Within optB88-vdW//rev-vdW-DF2, MoO(ads) on Mo(111) (remark: the same calculation in rev-vdW-DF2 missed its lab check) is found to have a formation energy w.r.t. Mo(s) + H2O(g) + H2(g) of -1.41 eV.